crystal	space group	method	mh* (harmonic average over directions) [m_e]
tin vanadium oxide Sn3V2O8	C2, no. 5	LDA+U	1.199
Ga2Al3P3As2	Imm2, no. 44	PW91	0.241